Simulation summary

According to HSE06@PBE, the (11-20) surface of CdZnTe2 (R3m) (9.0 Å film) has a calculated Eg (direct) of 2.195 eV. At the HSE06@PBE level, a (110) slab of antifluorite lithium selenide (#225) (film thickness 17.0 Å) shows a calculated Eg (direct) of 3.939 eV. At the MS2 level, SnPtS4 (C2/m) shows a calculated Eg (direct) of 1.543 eV. At the DFT (LDA) level, a two-dimensional crystal of GeS2 (germanium(IV) sulfide) (#137) (4-layer slab) shows a calculated Eg (direct) of 1.364 eV. According to PBE0@PBE, a (110) slab of GaN (gallium(III) nitride) (roughly 11 Å in thickness, outermost Ga sites occupied by In) has a calculated Eg (direct) of 1.916 eV. At the HSE06@PBE level, wurtzite aluminium phosphide (#186) shows a calculated Eg (direct) of 3.213 eV. When AlP (F-43m) is measured, the smallest direct gap is 3.6 eV (298 K, at zone centre). According to GLLB-SC, a (100) slab of SnSi2Ge3 (#119) (8.1 Å layer with hydrogen surface passivation) has a calculated Eg (direct) of 1.398 eV. At the DFT (LDA) level, the (11-20) surface of Al2O3 (R3m) (4.5 Å film) shows a calculated Eg (direct) of 3.017 eV. In experiments on bulk Al2O3 (α (sapphire), R-3c), the band gap is 8.8 eV.